DFT results

One impact of a neutral 25 eV Ne atom on bare Mo(110) (incident along the normal, on a line that passes 0.87 Å from Mo at the top and 0.84 Å from Mo 2.1 Å below the top, slab at 0 K, depths below the host's highest atom, negative above it) was studied in r²SCAN molecular dynamics (remark: one trajectory, not a mean), where its potential energy change ΔV at 33.5 fs along the trajectory equals 7.61 eV, its potential energy change ΔV at 45.8 fs along the trajectory equals 5.74 eV, its potential energy change ΔV at 51.4 fs along the trajectory equals 5.80 eV, its potential energy change ΔV at 57 fs along the trajectory equals 5.48 eV, its potential energy change ΔV at 68.1 fs along the trajectory equals 5.80 eV and its potential energy change ΔV at 112.5 fs along the trajectory equals 7.71 eV.
the reaction Al(CH3CH(CH2)CH3)3Cl* + NiCl* → Al(CH3CH(CH2)CH3)2Cl* + Ni(CH3CH(CH2)CH3)Cl* on Al-terminated Ni2Al3(10-11) was studied in harmonic transition-state theory on rev-vdW-DF2 (remark: this method missed its lab check on barriers; the saddle is only one stage's, and another may be higher; DFT didn't follow the whole path; the saddle is mainly another motion than the bond's breaking), where its log10 of the forward rate constant in s⁻¹ at 200 °C, per site at unit coverages equals 5.3, its log10 of the forward rate constant in s⁻¹ at 300 °C, per site at unit coverages equals 6.6, its log10 of the forward rate constant in s⁻¹ at 400 °C, per site at unit coverages equals 7.5 and its log10 of the reverse rate coefficient in s⁻¹ per surface site at 300 °C, for unit coverages of the reacting species equals 0.7.
An O atom (bonded to 1 In and 3 Zn; to 2 In and 2 Zn without the defect; 3.70 Å from the defect) at interstitial H (charge +1; as a hydroxyl; nearest metals Ga at 2.4 Å, Ga at 2.6 Å, In at 2.8 Å, In at 3.1 Å and Zn at 3.3 Å) in low-density a-InGaZnO4 model with ρ = 5.24 g·cm⁻³ was studied in r²SCAN (remark: not checked against measurements; a learned potential made the glass; includes a lasting rearrangement of the glass; without the cell's charged background, about 0.2 eV higher per unit of positive charge; with the core hole its sign may differ), where its initial-state O 1s core-level binding energy shift relative to the O average in the defect-free film equals -0.11 eV and its ΔEB(O 1s, initial state) with respect to the same site in the defect-free cell equals 0.01 eV.
a single Ge adatom on bare InAs(110) was studied in HSE06//r²SCAN+rVV10 (remark: the same calculation in r2SCAN+rVV10 missed its lab check on barriers), where its Ea for hopping along the fast-diffusion direction equals 0.493 eV and its hopping diffusion barrier along the second easiest direction equals 0.877 eV.
the reaction 1/2 [RhCl(CO)2]2(g) + 1/6 SiH4(g) → Rh(s) + 1/6 SiCl2(g) + 2 CO(g) + 2/3 HCl(g) was studied in ωB97M-V with measured sublimation enthalpies (remark: this method missed its lab check), where its enthalpy change of the reaction at 298 K equals 0.54 eV.
A kink in the [1-11]-oriented step on the (110) surface of AlRu (#221) (unreconstructed stepped (6 5 -2) surface, kink–kink distance 8.6 Å, terrace width 8.0 Å, kink deficient in aluminum by 0.5 atoms with respect to bulk and terrace stoichiometry, mean of the Ru atoms having 10 neighbours inside 3.09 Å) was studied in PBEsol, where its displacement u⊥ from the bulk lattice site (normal to the vicinal plane, positive outwards) equals -0.03 Å, its mean bond strain with respect to the bulk crystal equals -1.1 % and its centre of the occupied d band (εd − EF) equals -1.98 eV.
Within HSE06, the Nb-Sn pair (Nb_Hf–Sn_Hf) in m-HfO2 (charge -2, spin 1/2, about C1 symmetry, nucleus: Hf with 7 O at 2.05 to 2.23 Å, 3.39 Å from the atom with the most spin) is found to have a ∫(ρ↑ − ρ↓) dV over the atom's Voronoi cell of 0.005 electrons and an integrated d spin density inside the atomic PAW sphere of 0.005 electrons.
Within RPBE on r²SCAN+rVV10 geometries, one Zr atom on suspended monolayer 1H-MoS2 where the two S atoms of one column are both exchanged for O (remark: the same calculation in r2SCAN+rVV10 missed its lab check) is found to have an ETS − E_free atom for penetration through the sheet of -0.66 eV and an energy relative to an adatom on the pristine sheet at the transition state for passing through of 1.87 eV.
Mg on Al's site next to Zr on Al's site in wurtzite AlN (P63mc) (charge -1, spin 1/2, about Cs symmetry, nucleus: Al with 4 N at 1.84 to 1.90 Å, 3.25 Å from the atom with the most spin, mean of 2 alike) was studied in PBEsol on HSE06 geometries (remark: the isotropic part lacks core polarization), where its ²⁷Al Fermi contact coupling A_iso equals 14.4 MHz and its axial part b of the aluminum-27 hyperfine interaction (A∥ = A_iso + 2b) equals 1.25 MHz.
the reaction Ru(Me-amd)2(CO)2* → Ru(Me-amd)(CO)2* + Me-amd* on Ru(10-15) precovered with 10.6 B per nm² (1.69 nm² cell, Me-amd: N,N'-dimethylacetamidinate) was studied in harmonic transition-state theory on r²SCAN+rVV10//rev-vdW-DF2 (remark: the same calculation in rev-vdW-DF2 missed its lab check on clean surfaces' barriers; the surface itself rearranges; a bond is so stretched that an adsorbate may be little more than its pieces; the search may have missed a lower arrangement of the layer; only an estimate, as no saddle converged; may be too fast, as any rise to the separated fragments isn't counted), where its log10 of the forward rate constant in s⁻¹ at 200 °C equals 9.6, its log10 of the forward rate constant in s⁻¹ at 300 °C equals 10.1 and its log10 of the forward rate constant in s⁻¹ at 400 °C equals 10.4.
The reaction Te-O + NH3 → Te-NH2 + H-O of one molecule with one Te-O bond in amorphous TeO2 (at one 1.99 Å bond picked as typical, with the attacked Te bonded to 4 O, and the leaving O to 2 Te at an angle of 123° to the bond) was studied in rev-vdW-DF2 on r²SCAN+rVV10 geometries (remark: barely checked against measurements; a learned potential made the glass; other bonds change too; probably about 0.2 eV too low, to judge by coupled cluster on molecules; includes the molecule's move from another atom, where it may react more easily; the attacked bond doesn't fully break), where its Ea (from the molecule's lowest state next to the bond) equals 1.47 eV.
The etch step (*NH)SiF(CH3)2 + HF(g) → *NH2 + SiF2(CH3)2(g) (HF breaking the last Si-N back bond) on SiO2(101) surface in the α-cristobalite phase with a silanol number of 4.9 OH/nm² (single silanols) (A_cell = 1.63 nm²) was studied in rev-vdW-DF2//r²SCAN+rVV10 (remark: not checked against measurements), where its adsorption energy E_ads before reaction (negative = exothermic) equals -0.37 eV, its energy of the separated products relative to the separated reactants equals -0.57 eV, its adsorbed product complex energy with respect to the isolated reactants equals -1.00 eV and its desorption energy of the gas-phase product equals 0.42 eV.
a ferroelectric Pca2_1 Hf0.5Zr0.5O2(111) film sandwiched between Ru(0001) electrodes under short-circuit conditions (6 cation planes thick, ordered alloy, hcp Ru strained to fit the film, abrupt single-domain model, polarization counted from cubic fluorite, with Sr in place of all the outermost cations and 1 O removed for each outermost cation at its top interface, polarized toward the top interface) was studied in LDA on r²SCAN+rVV10 geometries (remark: not checked against measurements; rough, as the potential in the film isn't linear), where its top-interface n-type SBH change from its stoichiometric value equals 0.63 eV.
Within r²SCAN ΔSCF, the Se-Ni pair (Se_Si–Ni_i) in Si (charge 0, atom: Se with 4 Si at 2.48 to 2.65 Å, part of the defect) (remark: such values missed their lab check, which had only other elements; one k-point can split like atoms by about 0.3 eV; less sure, as charge may have moved towards the hole) is found to have a Se 3d core-level binding energy shift relative to substitutional Se on the Si site in charge state 0 of -0.07 eV and a Se 3d XPS shift due to final-state effects (referenced to selenium substituting for silicon in the 0 charge state) of 0.02 eV.
The Mg-vacancy pair (Mg_Ga–V_Ga) in GaN (total spin moment of 2 μB in the 0 charge state and 3 μB in the -1 charge state, with a metastable structure in the 0 charge state) was studied in HSE06 (remark: may be a broken-symmetry spin state; the spin is unsure), where its acceptor ionization energy (0/−1) equals 1.07 eV and its (0/−1) defect level below the bottom of the conduction band equals 2.14 eV.
The vacancy-H pair (V_Cu–H_i) in Cu2O (#224) (charge 0, C3v symmetry, local vibrational mode: the 2nd highest of 5, a bend or wag of H across its bond to O, 2-fold degenerate) was studied in r²SCAN (remark: may depend on the cell's size and k-points), where its harmonic vibrational frequency equals 1153 1/cm and its harmonic LVM frequency ω after D-for-H substitution at the defect equals 837 1/cm.